## α-FeSi2 on top of β-Ga2O3(001)
DFT (r2SCAN) results
specific interfacial energy: 1.03 J m⁻²

## Zr6FeAl2 on top of Si(001)
DFT (r2SCAN) results
specific interfacial energy: -0.63 J m⁻²

## MoIr3 on top of Cd2SeTe(001)
DFT (r2SCAN) results
specific interfacial energy: 1.75 J m⁻²

## AuCu on InGaP2(001)
DFT (r2SCAN) results
specific interfacial energy: 0.64 J m⁻²

## V3Sn on top of diamond(111)
DFT (r2SCAN) results
specific interfacial energy: 2.84 J m⁻²

## Hf5Si3 on GaAs(001)
DFT (r2SCAN) results
specific interfacial energy: 0.44 J m⁻²

## Ru on top of AlGaN2(0001)
DFT (r2SCAN) results
specific interfacial energy: 2.51 J m⁻²

## Ir2Si on top of Ga2AsP(110)
DFT (r2SCAN) results
specific interfacial energy: 0.64 J m⁻²